DFT results

r2SCAN gives monoclinic Fe<sub>3</sub>TlTe<sub>3</sub> [P2<sub>1</sub>/m] a band centre from the Fermi level (filled shells, Te 5s) of -11.43 eV, an electrons per atom (filled shells, Te 5p) of 4.5 and a band centre from the Fermi level (filled shells, Te 5p) of -2.94 eV.
r2SCAN+rVV10 predicts that monoclinic Tl<sub>2</sub>Te<sub>2</sub>Se<sub>3</sub> [C2/m] has a band centre from the Fermi level (filled shells, Te 5p) of -3.12 eV, an electrons per atom (filled shells, Se 4p) of 4.3 and a band centre from the Fermi level (filled shells, Se 4p) of -2.85 eV.
r2SCAN predicts that trigonal Ni<sub>2</sub>LaBaAs<sub>2</sub> [P-3m1] has a band centre from the Fermi level (filled shells, Ni 3d) of -1.41 eV, an electrons per atom (filled shells, As 4s) of 1.6, a band centre from the Fermi level (filled shells, As 4s) of -10.79 eV, an electrons per atom (filled shells, As 4p) of 4.2 and a band centre from the Fermi level (filled shells, As 4p) of -2.98 eV.
r2SCAN predicts that orthorhombic U<sub>2</sub>PdRbS<sub>4</sub> [Cmcm] has a band centre from the Fermi level (filled shells, U 5f) of -0.78 eV, an electrons per atom (filled shells, S 3p) of 4.5 and a band centre from the Fermi level (filled shells, S 3p) of -4.01 eV.
r2SCAN+rVV10 predicts that hexagonal Bi<sub>2</sub>In<sub>6</sub>Pt [P-62m] has a band centre from the Fermi level (filled shells, Bi 6s) of -10.79 eV, an electrons per atom (filled shells, Bi 6p) of 3.1 and a band centre from the Fermi level (filled shells, Bi 6p) of -3.03 eV.
r2SCAN+rVV10 gives monoclinic Bi<sub>4</sub>In<sub>2</sub>MgBa<sub>2</sub> [C2/m] a band centre from the Fermi level (filled shells, Bi 6s) of -11.09 eV, an electrons per atom (filled shells, Bi 6p) of 4.0 and a band centre from the Fermi level (filled shells, Bi 6p) of -2.57 eV.
r2SCAN+rVV10 gives monoclinic BiLa<sub>4</sub>AsTe<sub>2</sub> [P2/m] a band centre from the Fermi level (filled shells, Te 5s) of -12.00 eV, an electrons per atom (filled shells, Te 5p) of 4.4 and a band centre from the Fermi level (filled shells, Te 5p) of -3.76 eV.
r2SCAN gives Y4BSeS2 [I-4m2] a band centre from the Fermi level (filled shells, S 3p) of -4.93 eV.
r2SCAN+rVV10 predicts that monoclinic Bi<sub>3</sub>Y<sub>6</sub>Sb<sub>2</sub>Te [C2/m] has a band centre from the Fermi level (filled shells, Sb 5s) of -9.68 eV, an electrons per atom (filled shells, Sb 5p) of 3.9, a band centre from the Fermi level (filled shells, Sb 5p) of -2.81 eV, an electrons per atom (filled shells, Te 5s) of 1.7, a band centre from the Fermi level (filled shells, Te 5s) of -12.59 eV and an electrons per atom (filled shells, Te 5p) of 4.6.
r2SCAN+rVV10 predicts that tetragonal BiSnIn<sub>2</sub> [P4/mmm] has a band centre from the Fermi level (filled shells, Sn 5p) of -3.02 eV, an electrons per atom (filled shells, Bi 6s) of 1.8, a band centre from the Fermi level (filled shells, Bi 6s) of -10.69 eV, an electrons per atom (filled shells, Bi 6p) of 3.0 and a band centre from the Fermi level (filled shells, Bi 6p) of -2.92 eV.
r2SCAN+rVV10 gives La6Sb2AsSe3 [C2/m] a band centre from the Fermi level (filled shells, Se 4p) of -4.27 eV.
r2SCAN+rVV10 predicts that Sn6As2Te3S [C2/m] has a band centre from the Fermi level (filled shells, S 3p) of -3.58 eV.
r2SCAN+rVV10 gives monoclinic SnPu<sub>2</sub>Rb<sub>2</sub>Se<sub>6</sub> [C2/m] a band centre from the Fermi level (filled shells, Sn 5s) of -7.93 eV, an electrons per atom (filled shells, Sn 5p) of 1.9, an electrons per atom (filled shells, Se 4p) of 4.6 and a band centre from the Fermi level (filled shells, Se 4p) of -2.50 eV.
r2SCAN+rVV10 predicts that rhombohedral Np<sub>3</sub>CrRb<sub>4</sub>S<sub>8</sub> [R-3m] has a band centre from the Fermi level (filled shells, Np 5f) of -0.90 eV, an electrons per atom (filled shells, S 3p) of 4.8 and a band centre from the Fermi level (filled shells, S 3p) of -3.37 eV.
r2SCAN+rVV10 gives Ba3Ge2Te6 [I4/mmm] a band centre from the Fermi level (filled shells, Te 5s) of -10.72 eV, an electrons per atom (filled shells, Te 5p) of 4.8 and a band centre from the Fermi level (filled shells, Te 5p) of -2.12 eV.
r2SCAN+rVV10 predicts that triclinic Bi<sub>3</sub>In<sub>4</sub>Mg<sub>2</sub> [P-1] has a band centre from the Fermi level (filled shells, Bi 6p) of -2.63 eV.